Calculated properties

r2SCAN+rVV10 run on perovskite SrTiO₃ with 1 Sr replaced by Ba in a supercell of 4 formula units, (110) film at -2% biaxial strain, space group Pmm2 (remark: not checked against measurements; for one orientation of the dopants; its symmetry isn't settled) finished: mean bond length of Ba = 2.771 Å, shortest bond of Ba = 2.720 Å, effective coordination number of Ba = 11.9, largest displacement of Ba from its ideal site = 0.05 Å, mean bond length of Sr = 2.736 Å, shortest bond of Sr = 2.674 Å